tetragonal ordered W0.5Mo0.5O3 (P4/mmm), at 10 GPa / GGA-PBE (remark: doubtful) / mean density of states in a window of roughly ±0.2 eV centred on E_F 0.097 states/eV per atom
MnCoAl2 (P4/mmm), +2.4% biaxial strain in the (110) plane, other dimensions held / optB88-vdW / mean density of states in a window of roughly ±0.2 eV centred on E_F 0.714 states/eV per atom / Fermi-surface average of v_F 2.795 10⁵ m/s / near-E_F spin polarization -65.65 % / maximum local spin moment 1.629 μ_B